Relaxed structures from a DFT study of interstitial In near the interface of amorphous Al2O3 on amorphous InGaZn4O7

They can include metastable forms and reference structures, such as a clean host or a free molecule. Learned potentials proposed many of the starting structures, and made any amorphous part.

A periodic cell (Al52Ga11In12O155Zn44, charge +3), relaxed in r2SCAN:
274
Lattice="11 0 0 0 11 0 0 0 25.5228" pbc="T T T"
O 2.129 0.285 0.028
Al 3.566 1.311 0.048
Zn 3.538 4.353 0.019
Zn 0.501 1.317 0.086
O 5.463 3.84 0.101
Zn 2.402 6.825 0.071
O 8.521 7.733 0.185
Al 10.633 4.584 0.292
Zn 10.515 7.893 0.407
Zn 5.072 8.665 0.359
Ga 6.626 0.507 0.454
In 7.488 5.817 0.59
O 6.977 9.738 0.589
O 3.178 8.78 0.728
Zn 8.588 2.379 1.359
O 2.93 5.614 1.382
O 5.984 7.207 1.448
O 3.931 1.792 1.726
O 10.398 1.598 1.781
O 7.677 4.047 2.013
O 6.809 1.399 2.089
In 5.603 3.166 2.148
O 10.78 4.457 2.105
O 0.749 7.641 2.128
In 7.735 8.443 2.103
Zn 4.374 6.566 2.315
Zn 1.274 5.76 2.451
Zn 2.282 8.861 2.484
O 8.719 6.652 2.684
Zn 10.709 10.918 2.653
O 9.488 9.458 2.94
O 1.665 10.654 3.038
Ga 3.042 0.943 3.111
Zn 0.371 2.759 3.112
O 4.715 4.838 3.118
In 9.049 4.775 3.548
Zn 10.37 7.705 3.525
O 3.713 7.918 3.606
Zn 6.258 0.487 3.674
O 6.927 9.55 3.663
O 2.14 2.395 3.853
O 4.399 10.968 3.923
Zn 5.205 8.948 4.309
O 1.798 5.458 4.37
O 5.262 2.795 4.548
Ga 8.673 10.178 4.535
O 10.281 0.273 4.739
O 10.338 3.355 4.734
In 5.991 5.152 4.678
In 3.308 3.892 4.76
Zn 2.4 7.28 4.941
O 0.764 8.412 4.894
Zn 1.016 10.357 5.009
O 7.741 4.269 5.114
O 7.537 0.581 5.206
O 9.798 6.348 5.158
O 6.521 7.056 5.291
In 0.346 4.846 5.801
Zn 4.326 0.152 5.86
Ga 8.214 7.168 5.919
O 8.882 8.915 5.879
Zn 9.758 1.706 5.954
O 4.374 5.285 6.025
In 6.754 2.621 6.075
O 2.413 0.085 6.164
O 5.284 9.397 6.264
Zn 4.91 7.307 6.481
O 1.947 3.594 6.644
O 3.013 7.739 6.741
In 10.718 7.992 6.684
Zn 6.918 10.662 6.855
O 5.466 1.175 7.047
Zn 1.74 1.637 6.987
O 8.369 2.116 7.306
O 0.545 6.151 7.448
Zn 2.528 9.521 7.46
O 10.941 1.566 7.625
O 8.73 7.023 7.731
O 0.633 9.44 7.74
O 6.375 4.017 7.902
Zn 4.77 4.976 7.964
Zn 2.332 6.701 8.22
Zn 5.315 8.982 8.325
O 5.544 6.915 8.401
Ga 2.06 3.775 8.539
O 7.028 9.803 8.548
Zn 4.357 1.101 8.625
Zn 9.835 2.836 8.631
Zn 7.386 5.679 8.699
Zn 0.096 10.973 8.743
O 3.834 10.159 8.797
O 2.701 2.073 8.889
Zn 7.108 2.452 8.858
Zn 10.289 5.703 8.989
O 3.211 5.098 9.076
O 8.813 4.469 9.278
In 8.527 8.568 9.307
O 0.479 4.012 9.421
O 2.361 7.68 9.827
O 9.626 10.249 9.82
O 5.765 1.476 9.972
O 8.646 2.098 10.147
O 10.384 7.221 10.192
O 1.295 0.027 10.338
O 7.552 7.038 10.352
Zn 5.608 7.214 10.415
In 2.847 9.551 10.676
Zn 5.604 10.574 10.791
Ga 8.623 0.438 10.909
Ga 1.03 7.289 11.023
In 2.272 1.728 11.074
Ga 8.471 3.746 11.129
Zn 3.44 5.187 11.222
O 4.796 8.814 11.184
O 6.641 4.016 11.262
Ga 5.457 2.608 11.404
Zn 0.463 4.393 11.408
O 3.741 3.263 11.46
Zn 10.868 10.091 11.514
O 7.314 10.343 11.467
O 3.795 0.276 11.664
O 9.661 5.002 11.81
Zn 8.948 6.952 11.767
O 4.95 6.16 11.936
O 1.693 5.816 12.011
O 1.233 8.824 12.016
O 0.735 2.655 12.144
O 9.79 0.45 12.317
O 9.463 8.639 12.629
Zn 6.477 5.331 12.787
O 8.454 2.716 12.872
Zn 4.764 7.846 13.006
O 5.701 1.661 13.084
Ga 10.186 2.055 13.189
Zn 7.902 9.613 13.16
Al 4.218 0.547 13.366
O 8.01 6.263 13.586
Zn 0.044 8.582 13.711
Zn 9.691 5.337 13.8
O 3.022 7.565 13.858
O 3.142 1.701 13.967
Zn 4.293 3.295 14.045
Ga 7.133 2.466 14.128
Al 2.022 6.106 14.055
O 6.349 8.346 14.094
Zn 1.55 2.739 14.165
O 2.707 4.453 14.202
O 0.236 6.679 14.227
O 6.168 4.096 14.312
O 4.246 10.018 14.293
O 10.512 3.756 14.376
O 0.202 1.308 14.474
O 7.203 10.671 14.615
O 1.25 9.67 14.79
Al 2.866 8.961 14.925
Al 7.565 7.33 14.974
Al 5.789 9.778 15.262
Al 0.356 0.01 15.558
O 7.804 1.917 15.754
O 9.053 7.83 15.811
O 9.701 10.424 15.932
Al 8.13 0.21 15.986
Al 5.895 4.8 16.045
O 4.334 5.676 15.993
O 1.833 6.029 15.987
O 4.531 3.199 16.085
Al 10.735 3.767 16.109
Al 2.955 4.424 16.143
Al 0.188 6.719 16.067
O 1.479 3.254 16.243
O 6.795 6.39 16.21
O 5.303 0.165 16.535
O 10.098 5.42 16.572
O 3.191 8.454 16.564
O 6.389 8.915 16.691
O 7.382 4.167 16.956
O 0.331 8.22 17.038
Al 9.718 8.972 16.959
O 0.898 0.515 17.07
Al 4.811 1.783 17.104
O 9.83 2.859 17.241
Al 3.49 6.486 17.392
Al 1.584 1.993 17.532
Al 7.935 2.545 17.535
Al 8.538 5.376 17.532
O 7.714 0.055 17.719
Al 6.401 7.472 17.792
Al 1.925 8.677 17.806
O 3.257 1.543 17.927
O 3.06 4.717 17.919
Al 6.066 10.258 17.97
O 6.131 2.364 18.183
O 5.001 6.563 18.416
O 7.764 6.611 18.549
O 2.392 7.204 18.593
O 9.444 9.437 18.653
O 2.208 10.04 18.84
O 1.062 2.941 18.919
O 8.75 1.919 19.106
Al 10.169 3.078 19.104
O 9.145 4.581 19.082
O 5.951 8.832 19.065
Al 8.917 0.154 19.24
Al 3.303 0.358 19.246
O 5.066 0.152 19.302
Al 2.476 4.181 19.468
Al 5.706 3.107 19.71
O 6.419 4.701 20.04
O 1.099 5.294 20.038
O 3.903 3.101 20.095
Al 8.148 5.627 20.136
Al 5.154 5.938 20.063
O 0.691 8.412 20.13
Al 9.964 8.507 20.051
O 10.644 0.256 20.253
Al 1.974 6.964 20.298
Al 1.154 10.145 20.403
O 9.308 6.991 20.459
O 3.53 5.582 20.62
Al 4.998 8.654 20.551
O 7.723 10.81 20.55
Al 6.072 0.349 20.833
O 2.414 0.437 20.784
O 10.496 3.036 20.946
O 3.265 8.347 20.949
O 5.874 2.071 21.138
O 5.801 7.167 21.184
Al 0.528 4.38 21.403
O 9.478 9.189 21.64
O 5.258 9.998 21.646
Al 10.71 1.43 21.66
Al 4.226 2.621 21.827
O 8.308 5.555 22.01
O 2.13 3.774 22.052
O 1.777 6.633 22.114
Al 8.972 7.302 22.173
Al 8.362 10.486 22.221
O 0.922 10.058 22.352
O 9.204 1.124 22.519
Al 3.238 5.346 22.479
Al 2.319 0.315 22.568
Al 2.911 8.094 22.702
O 3.923 1.157 22.782
O 4.656 4.085 22.789
O 10.739 4.839 22.944
O 6.8 0.325 23.01
O 1.028 1.599 22.952
O 7.585 7.925 23.011
Al 5.915 7.234 23.066
O 4.143 6.855 23.165
Al 8.915 4.578 23.3
O 10.361 7.501 23.285
O 7.513 3.382 23.368
Al 10.569 9.317 23.357
Al 5.033 10.577 23.369
Al 7.866 1.667 23.526
O 3.222 9.853 23.483
Al 0.729 6.366 23.609
Al 1.607 3.25 23.756
Al 5.995 4.208 23.941
O 8.92 9.948 23.896
O 2.264 5.111 24.093
O 5.726 8.88 24.09
O 6.447 5.879 24.201
O 1.847 7.899 24.162
Al 7.666 8.882 24.545
O 2.943 2.707 24.795
Al 2.07 9.559 24.987
O 5.007 0.399 25.09
O 0.334 3.164 25.064
O 9.022 4.74 25.093
O 0.244 9.558 25.089
O 7.993 1.501 25.264
O 0.327 6.144 25.416

A periodic cell (Al52Ga11In12O155Zn44, net moment 1 μB), relaxed in r2SCAN:
274
Lattice="11 0 0 0 11 0 0 0 25.5228" pbc="T T T"
Al 3.55 1.298 0.011
Zn 3.509 4.365 0.029
O 5.465 3.869 0.13
Zn 0.501 1.318 0.183
O 8.492 7.677 0.219
Al 10.605 4.562 0.292
Zn 2.16 6.912 0.297
Zn 4.992 8.602 0.347
Ga 6.583 0.448 0.473
Zn 10.468 7.907 0.513
In 7.382 5.728 0.606
O 6.943 9.679 0.551
O 3.1 8.79 0.762
Zn 8.58 2.215 1.422
O 2.807 5.537 1.396
O 5.804 7.155 1.443
O 3.908 1.762 1.675
O 10.406 1.528 1.825
O 7.675 3.866 2.044
O 6.813 1.286 2.097
O 10.773 4.431 2.085
In 7.696 8.451 2.095
In 5.586 3.056 2.217
O 0.752 7.599 2.178
Zn 4.137 6.557 2.322
Zn 1.22 5.697 2.606
Zn 2.286 8.902 2.594
O 8.065 6.41 2.665
Zn 10.701 10.87 2.804
O 9.502 9.332 2.878
Ga 3.043 0.932 3.119
O 4.732 4.801 3.145
O 1.655 10.674 3.054
Zn 0.404 2.694 3.166
In 9.089 4.594 3.506
O 3.713 7.933 3.646
O 6.912 9.545 3.653
Zn 6.346 0.54 3.814
O 2.22 2.473 3.786
In 6.332 5.9 3.787
Zn 10.515 7.826 3.781
O 4.44 10.947 3.821
O 1.936 5.464 4.426
O 5.33 2.531 4.476
Zn 5.166 9.047 4.489
Ga 8.625 9.979 4.581
O 10.302 3.256 4.73
O 9.962 6.129 4.737
O 10.255 0.12 4.79
In 3.46 3.909 4.766
Zn 2.421 7.312 5.034
O 7.605 4.83 5.079
O 0.85 8.442 5.071
O 7.677 0.434 5.313
O 6.446 7.279 5.316
Zn 1.03 10.406 5.293
O 9.025 8.449 5.518
Zn 4.452 0.764 5.642
In 0.37 4.871 5.778
Ga 8.29 6.697 5.756
Zn 9.491 1.625 5.889
O 2.581 0.433 6.005
In 6.468 3.355 6.195
O 4.699 4.835 6.202
O 5.101 9.808 6.296
Zn 4.979 6.79 6.462
O 1.913 3.654 6.66
O 3.267 7.69 6.745
Zn 1.577 1.707 6.949
In 10.684 8.263 6.973
Zn 6.751 10.976 6.953
O 5.479 1.56 7.113
O 8.21 2.466 7.136
Zn 2.977 9.723 7.159
O 0.599 6.286 7.384
O 1.026 9.823 7.417
O 8.692 6.457 7.5
O 10.779 1.581 7.573
Zn 5.339 8.88 8.05
Zn 2.332 6.841 8.22
O 6.35 4.097 8.274
Zn 4.72 4.951 8.274
O 5.524 6.935 8.433
Zn 9.745 2.921 8.548
Ga 2.013 3.839 8.532
Zn 4.297 1.171 8.605
O 6.935 9.917 8.593
Zn 0.149 10.985 8.704
Zn 7.077 2.349 8.804
Zn 7.42 5.703 8.773
O 3.989 10.221 8.819
O 2.662 2.149 8.919
Zn 10.279 5.747 8.859
In 8.68 8.669 8.904
O 3.105 5.167 9.188
O 0.444 4.032 9.417
O 8.854 4.496 9.392
O 2.475 7.77 9.847
O 9.67 10.325 9.856
O 5.733 1.45 9.966
O 8.625 2.095 10.112
O 7.682 7.252 10.207
O 1.328 0.046 10.289
O 10.586 7.072 10.258
Zn 5.732 7.334 10.408
Zn 5.904 10.425 10.369
In 2.957 9.658 10.637
Ga 8.711 0.489 10.98
In 2.238 1.782 11.039
Ga 8.475 3.738 11.119
Ga 1.195 7.301 11.061
O 4.904 8.912 11.209
Zn 3.519 5.179 11.276
Ga 5.482 2.531 11.424
O 6.65 3.965 11.367
Zn 0.432 4.481 11.359
Zn 10.935 10.087 11.447
O 3.787 3.263 11.573
Zn 9.059 7.017 11.607
O 7.282 10.629 11.634
O 3.65 0.364 11.757
O 9.636 5.009 11.864
O 5.032 6.222 11.9
O 1.303 8.856 12.038
O 1.776 5.812 12.083
O 0.796 2.758 12.197
O 9.953 0.496 12.325
O 9.472 8.651 12.635
Zn 6.517 5.345 12.793
O 8.488 2.671 12.886
Zn 4.78 7.906 12.963
Zn 7.876 9.593 13.124
O 5.679 1.683 13.16
Ga 10.245 2.108 13.209
Al 4.192 0.561 13.4
O 8.01 6.292 13.612
Zn 0.078 8.61 13.668
Zn 9.695 5.396 13.79
O 3.066 7.563 13.881
Zn 4.338 3.286 14.031
Al 2.053 6.106 14.034
Ga 7.156 2.47 14.125
O 6.351 8.349 14.115
O 3.214 1.673 14.238
Zn 1.628 2.739 14.157
O 2.758 4.459 14.248
O 6.207 4.111 14.341
O 0.274 6.711 14.255
O 4.258 10.012 14.309
O 10.511 3.812 14.392
O 0.227 1.381 14.543
O 7.234 10.64 14.652
O 1.268 9.685 14.809
Al 2.883 8.966 14.927
Al 7.566 7.336 14.982
Al 5.798 9.776 15.26
Al 0.388 0.036 15.567
O 7.809 1.913 15.778
O 9.02 7.863 15.853
Al 8.15 0.21 15.998
O 4.365 5.704 16.024
O 1.873 6.043 16.017
O 9.736 10.454 15.962
O 4.583 3.248 16.136
Al 10.755 3.788 16.108
Al 5.906 4.792 16.054
Al 0.23 6.722 16.077
Al 2.994 4.431 16.155
O 1.497 3.284 16.268
O 6.842 6.381 16.251
O 5.31 0.17 16.55
O 10.117 5.447 16.602
O 3.189 8.463 16.579
O 6.318 8.897 16.711
O 7.388 4.167 16.98
O 0.339 8.226 17.049
Al 9.735 8.989 16.962
O 0.922 0.518 17.095
Al 4.823 1.789 17.095
O 9.851 2.874 17.241
Al 3.477 6.5 17.391
Al 1.601 2.008 17.529
Al 7.95 2.557 17.532
Al 8.523 5.41 17.517
O 7.72 0.005 17.727
Al 6.393 7.47 17.808
Al 1.927 8.686 17.809
O 3.272 1.547 17.934
O 3.073 4.723 17.942
Al 6.054 10.25 17.974
O 6.148 2.337 18.198
O 4.982 6.588 18.443
O 7.746 6.606 18.586
O 2.38 7.21 18.604
O 9.461 9.425 18.667
O 1.073 2.933 18.934
O 2.205 10.036 18.86
O 8.767 1.899 19.086
Al 10.175 3.078 19.092
O 9.134 4.573 19.073
O 5.973 8.834 19.093
Al 8.912 0.135 19.237
O 5.056 0.138 19.321
Al 3.296 0.362 19.257
Al 2.477 4.18 19.486
Al 5.699 3.079 19.714
O 6.403 4.677 20.041
O 1.082 5.292 20.04
O 3.897 3.072 20.101
Al 8.143 5.607 20.135
Al 5.141 5.916 20.066
Al 9.963 8.486 20.06
O 0.689 8.407 20.155
O 10.638 0.245 20.267
Al 1.965 6.957 20.307
Al 1.145 10.139 20.42
O 9.325 6.96 20.465
O 3.519 5.553 20.621
Al 4.993 8.627 20.551
O 7.724 10.805 20.553
O 2.408 0.419 20.803
Al 6.069 0.324 20.853
O 10.475 3.029 20.937
O 3.264 8.314 20.962
O 5.867 2.049 21.147
O 5.8 7.141 21.182
Al 0.507 4.373 21.404
O 9.456 9.164 21.637
O 5.252 9.966 21.647
Al 10.694 1.427 21.663
Al 4.214 2.59 21.831
O 2.112 3.759 22.03
O 8.297 5.527 22.002
O 1.768 6.615 22.117
Al 8.97 7.273 22.175
Al 8.357 10.466 22.226
O 0.896 10.051 22.376
O 9.193 1.105 22.531
Al 3.214 5.313 22.489
Al 2.295 0.3 22.593
Al 2.914 8.047 22.724
O 3.912 1.125 22.783
O 4.638 4.051 22.79
O 1.017 1.605 22.925
O 10.713 4.815 22.947
O 6.788 0.295 22.989
O 7.578 7.887 23.017
O 4.141 6.801 23.147
Al 5.904 7.196 23.06
Al 8.886 4.563 23.315
O 10.366 7.474 23.264
O 7.49 3.349 23.372
Al 10.556 9.28 23.379
Al 5.015 10.528 23.37
Al 7.847 1.635 23.542
O 3.21 9.809 23.471
Al 0.738 6.344 23.633
Al 1.588 3.242 23.756
O 8.902 9.906 23.899
Al 5.968 4.174 23.951
O 2.211 5.076 24.082
O 5.692 8.827 24.079
O 6.446 5.841 24.167
O 1.859 7.849 24.186
Al 7.654 8.829 24.556
O 2.956 2.711 24.761
Al 2.041 9.535 24.981
O 4.984 0.358 25.066
O 0.321 3.142 25.068
O 8.988 4.725 25.099
O 0.224 9.498 25.099
O 7.954 1.439 25.266
O 2.102 0.288 25.434
O 0.261 6.147 25.419

A periodic cell (Al52Ga11In12O155Zn44, net moment 1 μB), relaxed in r2SCAN:
274
Lattice="11 0 0 0 11 0 0 0 25.5228" pbc="T T T"
Al 3.56 1.303 0.025
Zn 2.444 6.758 0.044
O 5.468 3.83 0.142
Zn 3.54 4.255 0.147
O 8.563 7.727 0.086
Zn 0.516 1.361 0.177
Al 10.588 4.601 0.308
Zn 4.99 8.55 0.348
Zn 10.597 7.831 0.376
Ga 6.589 0.524 0.479
O 7.043 9.761 0.522
In 7.385 5.85 0.668
O 3.085 8.749 0.703
O 5.733 7.084 1.343
Zn 8.56 2.369 1.384
O 2.837 5.536 1.409
O 3.916 1.835 1.669
O 10.376 1.632 1.787
In 8.316 8.811 1.864
O 7.666 4.025 1.984
O 6.827 1.348 2.12
O 10.675 4.544 2.108
O 0.555 7.567 2.169
In 5.639 3.139 2.353
Zn 2.076 8.833 2.431
Zn 4.251 6.387 2.477
Zn 1.232 5.747 2.559
O 8.208 6.765 2.681
Zn 10.843 0.141 2.901
Ga 3.034 0.938 3.039
Zn 0.296 2.887 3.143
O 9.805 9.512 3.078
O 1.7 10.636 3.055
O 4.668 4.702 3.338
O 3.324 7.814 3.536
O 7.235 9.525 3.538
In 8.854 4.838 3.602
O 2.081 2.389 3.749
In 6.427 7.583 3.684
O 4.419 10.865 3.664
Zn 6.337 0.394 3.759
Zn 10.567 7.79 3.856
O 1.789 5.417 4.446
O 5.192 2.31 4.503
Zn 4.371 9.105 4.476
O 10.182 3.4 4.698
Ga 8.819 10.16 4.675
In 3.287 3.788 4.755
O 10.39 0.315 4.88
O 7.343 4.479 4.951
Zn 5.73 5.541 4.963
O 9.772 6.287 5.04
O 0.924 8.404 5.123
Zn 2.475 7.147 5.198
O 7.614 0.44 5.295
Zn 1.098 10.372 5.319
Zn 4.444 0.762 5.589
Zn 9.59 1.778 5.926
In 0.28 4.847 5.859
O 9.167 8.837 5.893
O 6.694 7.103 5.971
O 2.624 0.357 6.077
O 5.019 9.739 6.146
In 6.474 3.071 6.193
O 4.585 4.582 6.163
Ga 8.466 7.117 6.173
O 1.875 3.612 6.668
O 3.38 7.714 6.825
Zn 6.684 10.725 6.875
Zn 1.644 1.672 6.998
In 10.949 8.167 7.026
O 5.535 1.369 7.153
O 8.281 2.409 7.19
Zn 5.5 8.105 7.266
Zn 3.104 9.682 7.329
O 0.724 6.231 7.481
O 1.056 9.776 7.532
O 10.847 1.611 7.622
O 9.143 7.193 7.919
Zn 4.721 5.044 8.017
O 6.285 3.962 8.229
Zn 2.536 6.806 8.28
O 6.757 9.511 8.367
Zn 9.762 2.966 8.535
Ga 2 3.864 8.533
Zn 4.301 1.237 8.63
O 5.599 6.697 8.632
Zn 0.182 0.032 8.718
Zn 7.07 2.282 8.792
O 2.645 2.168 8.95
Zn 7.215 5.546 9.041
Zn 10.322 5.794 9.006
O 3.948 10.342 8.961
O 3.169 5.111 9.198
O 8.829 4.553 9.35
In 8.35 8.621 9.387
O 0.438 4.053 9.453
O 9.653 10.22 9.68
O 2.429 7.768 9.892
O 5.782 1.375 9.996
O 8.648 2.086 10.089
Zn 5.725 10.24 10.056
O 1.228 0.045 10.362
O 10.515 7.169 10.364
Zn 5.525 7.312 10.447
O 7.547 7.057 10.501
In 2.893 9.662 10.7
Ga 8.658 0.409 10.808
In 2.225 1.766 11.042
Ga 8.485 3.708 11.116
Ga 1.166 7.299 11.115
Zn 3.512 5.135 11.233
O 7.364 10.176 11.166
O 6.656 3.957 11.314
O 4.812 8.888 11.291
Ga 5.496 2.497 11.407
Zn 0.47 4.436 11.403
Zn 10.857 10.039 11.474
O 3.807 3.229 11.643
O 3.57 0.358 11.814
Zn 9.042 6.942 11.781
O 9.66 4.946 11.867
O 4.961 6.161 11.989
O 1.764 5.792 12.09
O 1.264 8.857 12.09
O 0.762 2.696 12.2
O 9.771 0.437 12.251
O 9.445 8.662 12.672
Zn 6.513 5.335 12.762
O 8.467 2.668 12.877
Zn 4.745 7.862 13.005
Zn 7.782 9.591 13
O 5.713 1.601 13.117
Ga 10.203 2.026 13.16
Al 4.182 0.549 13.422
O 8.034 6.237 13.622
Zn 0.049 8.584 13.711
Zn 9.693 5.287 13.818
Zn 4.302 3.316 13.948
O 3.028 7.541 13.901
Al 2.03 6.08 14.039
Ga 7.13 2.447 14.112
O 6.365 8.325 14.095
Zn 1.605 2.667 14.171
O 2.71 4.429 14.249
O 0.242 6.665 14.249
O 3.25 1.679 14.292
O 6.18 4.084 14.303
O 4.248 9.987 14.322
O 0.236 1.245 14.419
O 10.503 3.708 14.408
O 7.225 10.633 14.574
Al 2.877 8.939 14.944
O 1.256 9.633 14.858
Al 7.58 7.314 14.97
Al 5.806 9.755 15.233
Al 0.369 10.998 15.561
O 7.802 1.889 15.751
O 9.041 7.817 15.85
O 9.713 10.417 15.936
Al 8.132 0.183 15.953
Al 5.885 4.768 16.03
O 4.348 5.695 15.993
O 1.848 6.025 16.019
O 4.589 3.252 16.125
Al 10.749 3.762 16.12
Al 2.987 4.408 16.14
Al 0.202 6.704 16.074
O 6.829 6.363 16.227
O 1.486 3.251 16.26
O 5.327 0.159 16.527
O 10.101 5.413 16.587
O 3.197 8.434 16.592
O 6.363 8.897 16.685
O 7.38 4.142 16.955
Al 9.726 8.967 16.957
O 0.877 0.527 17.08
Al 4.818 1.781 17.061
O 0.327 8.199 17.064
O 9.84 2.843 17.241
Al 3.47 6.49 17.367
Al 1.596 1.991 17.529
Al 7.938 2.524 17.515
Al 8.508 5.385 17.503
O 7.725 0.02 17.7
Al 6.391 7.458 17.781
Al 1.919 8.663 17.813
O 3.271 1.528 17.91
O 3.072 4.707 17.926
Al 6.067 10.248 17.957
O 6.138 2.32 18.178
O 4.982 6.574 18.415
O 7.743 6.597 18.562
O 2.383 7.189 18.596
O 9.454 9.43 18.651
O 2.199 10.039 18.832
O 1.072 2.925 18.925
O 8.747 1.904 19.093
Al 10.164 3.071 19.088
O 9.133 4.571 19.061
O 5.969 8.824 19.063
Al 8.913 0.141 19.22
Al 3.305 0.352 19.238
O 5.061 0.125 19.31
Al 2.477 4.171 19.471
Al 5.703 3.078 19.69
O 6.406 4.675 20.018
O 1.087 5.284 20.025
Al 5.143 5.914 20.042
Al 9.972 8.49 20.036
O 3.902 3.073 20.096
Al 8.143 5.61 20.12
O 0.697 8.41 20.129
O 10.641 0.257 20.248
Al 1.972 6.945 20.292
O 9.322 6.971 20.438
Al 1.147 10.147 20.399
Al 5.002 8.631 20.535
O 7.72 10.802 20.53
O 3.526 5.554 20.612
Al 6.069 0.327 20.843
O 2.415 0.423 20.779
O 10.482 3.034 20.924
O 3.268 8.326 20.935
O 5.884 2.054 21.126
O 5.793 7.138 21.165
Al 0.51 4.376 21.394
O 9.472 9.181 21.609
O 5.263 9.963 21.645
Al 10.701 1.437 21.652
Al 4.25 2.605 21.828
O 2.111 3.779 22.039
O 8.294 5.553 21.99
O 1.776 6.615 22.093
Al 8.964 7.294 22.145
Al 8.369 10.49 22.194
O 0.909 10.06 22.343
O 9.189 1.131 22.502
Al 3.237 5.319 22.482
Al 2.307 0.318 22.568
Al 2.908 8.074 22.688
O 3.929 1.135 22.763
O 4.662 4.067 22.788
O 1.022 1.612 22.921
O 10.711 4.832 22.928
O 6.794 0.314 22.98
Al 5.91 7.203 23.048
O 7.564 7.936 22.955
O 4.14 6.839 23.146
O 10.363 7.486 23.237
Al 8.869 4.609 23.327
Al 10.561 9.297 23.339
O 7.496 3.38 23.373
Al 5.024 10.547 23.369
Al 7.853 1.663 23.528
O 3.213 9.833 23.458
Al 0.73 6.346 23.588
Al 1.595 3.268 23.758
O 8.917 9.94 23.855
Al 5.974 4.199 23.989
O 2.27 5.101 24.082
O 1.846 7.866 24.137
O 5.711 8.857 24.096
O 6.462 5.87 24.169
Al 7.636 8.886 24.486
O 2.945 2.695 24.75
Al 2.046 9.539 24.962
O 4.995 0.373 25.074
O 0.325 3.187 25.073
O 8.983 4.805 25.102
O 0.228 9.512 25.058
O 7.966 1.494 25.258
O 0.339 6.118 25.37
O 2.107 0.287 25.482
